Simulation summary

Formula	Space group	System	Functional	Remark	Result
trigonal Co7Ge2Si2	No. 156	neutral point defect Va_Si (8-fold site), supercell of 33 atoms	PBEsol+DMFT	-	max. long-lived d moment (PM state) 1.216 μ_B; largest instantaneous d-electron local moment 1.781 μ_B
Mg2SnSiN4	P2221	-	PET-MAD-S 1.6+D3(BJ) (machine-learned potential)	-	E_form -1.0 eV atom⁻¹
cubic NbCo2Cu(110)	No. 225	film thickness 4.1 Å	vdW-DF2	doubtful: it includes the strain energy of another functional's geometry	surface energy γ 1.9 J m-2
MnFeS3	P21/m	-	HSE06 hybrid DFT	-	net spin moment 1.0 Bohr magnetons per atom
trigonal MgLaCu2Ga2	No. 164	-	DFT (PBEsol)	-	lowest zone-centre optic mode frequency (negative when imaginary) 82.49 1/cm
rhombohedral TiGa3O6	No. 146	-	PBEsol+DMFT	-	max. long-lived d moment (PM state) 0.962 μ_B; largest instantaneous d-electron local moment 1.312 μ_B
triclinic Na2B2Se7	No. 2	-	r2SCAN meta-GGA	-	cell parameter a 6.766 Å; b-axis lattice constant 8.218 Å; lattice parameter c 11.08 Å
tetragonal Mg6In2N	No. 123	point defect Sn_In, 1-in-8 replacement	HSE06 hybrid DFT	doubtful: it includes the strain energy of another functional's geometry	energy of substitution -0.3 eV
orthorhombic Sc6Ru5Ge(001)	No. 71	film thickness 6.7 Å	DFT (PBEsol)	-	vacuum work function 4.2 eV
SrRh2SiAs	I4mm	neutral H interstitial, 25-atom cell, from the pure elements	r2SCAN meta-GGA	-	E_form 0.5 eV
tetragonal La4YSn3(100)	No. 140	film thickness 12.4 Å	HSE06 hybrid DFT	-	computed energy band gap 0.0 eV
orthorhombic Bi3InS6	No. 36	point defect Se_S (site 1 of 4), 1-in-24 replacement	N12	doubtful: it includes the strain energy of another functional's geometry	energy of substitution 0.0 eV
Ti	P6/mmm	-	r2SCAN+D3(BJ)+SOC	-	average DOS within approximately ±0.4 eV of the Fermi level 0.999 states/eV per atom
tetragonal BaPt2Cd4	No. 136	point defect Ag_Cd, 1-in-16 replacement	HSE06 hybrid DFT	-	average DOS within approximately ±0.4 eV of the Fermi level 0.292 states/eV per atom
rhombohedral BaZrP2(11-20)	No. 166	film thickness 3.9 Å	PET-OMAD-S (machine-learned potential)	-	surface energy γ 0.6 J m-2
rhombohedral Ga4BAs4Sb	No. 160	neutral point defect Va_B, 40-atom supercell, elemental reference states	PET-OMat-S (machine-learned potential)	-	E_form -0.3 eV